Computed values

gas-phase dissociative ionization e⁻ + Hf(SiMe3)(OMe)3 → Hf(OMe)3⁺ + SiMe3 + 2 e⁻ / PBE0-D3(BJ)//ωB97X-D3(BJ) (remark: not checked against measurements) / thermochemical threshold energy at 0 K 8.69 eV
gas-phase dissociative electron attachment e⁻ + Se(OEt) → Se⁻ + OEt / PBE0-D3(BJ)//ωB97X-D3(BJ) (remark: not checked against measurements; a structure keeps a stray imaginary mode) / thermochemical threshold energy at 0 K 0.32 eV